Q: What does r²SCAN give for K2NbO2F3 [Pnma]?
A: The hole effective mass along b is 4.1 m0.

Q: What does r²SCAN give for Ca4NiGa3 [Pmm2]?
A: The colour parameter L* is 78, the color coordinate a* is 5, the CIELAB b* is 3 and the CIELAB chroma is 6.